Simulation summary

PBE0 run on CdSe in P4₂/mnm finished: computed energy band gap = 2.32 eV [lab value: CdSe (phase not stated): band gap 1.8 eV (300 K, direct; wurtzite or zinc blende not distinguished)]
GW (G0W0 from HSE06) run on GaAs in P42/mnm finished: computed energy band gap = 1.43 eV [lab value: GaAs (F-43m): band gap 1.4 eV (300 K)]
PBEsol run on Mg₃BeN₂O in P4/mmm finished: computed energy band gap = 1.22 eV
r2SCAN+D3(BJ) run on HfMoGe in Pnma, +1% uniaxial strain along [010] finished: computed energy band gap = 0.00 eV
PBEsol0 run on HfAuGa in F-43m, +2% biaxial strain in the (001) plane finished: computed energy band gap = 1.29 eV
PBEsol run on ZrIr₂Li in P4/mmm, on the lattice of ZrIr2Zn finished: computed energy band gap = 0.00 eV
AM05 run on SiC in P3m1 finished: computed energy band gap = 1.63 eV [lab value: SiC (4H, P63mc): band gap 3.26 eV (below 5 K)]
HSE06 run on In₃AlN₃As in Cm finished: computed energy band gap = 0.60 eV
HISS run on AgTaO₃ in C2/m finished: computed energy band gap = 3.98 eV
r2SCAN run on YBO₂S in Cmc2₁ finished: computed energy band gap = 3.43 eV
HSE03 run on InSiTe₃ in P-31m, +1.6% biaxial strain in the (0001) plane finished: computed energy band gap = 0.88 eV
HSE06+D3(BJ) run on Ti₂SSeTe₂ in P3m1, on the lattice of Hf2SSeTe2 finished: computed energy band gap = 0.00 eV